DFT results

As3 Ga5 N1 P1 (P1), 45% unlike-species pairs, P1 ordering by r2SCAN0 -> calculated E_g 1.5 eV
YFeO3 (R-3c) by DFT-r2SCAN -> density of electronic states g(E) within roughly 0.2 eV on either side of the Fermi level 0.134 states/eV per atom, degree of spin polarisation around E_F -12.05 %, maximum site-projected spin moment 4.148 μB
Rb3KHg2Pb2 (Pm) by HSEsol -> calculated E_g 0.4 eV
Al1 O3 Si1 (P-31m) by DFT-HSE06 -> calculated lowest direct bandgap 7.219 eV, direction-averaged hole mass m_h (harmonic mean) 0.792 m_0